r²SCAN run on Bi2Ge2O7 (C2/m) finished: electron band mass = 0.51 m₀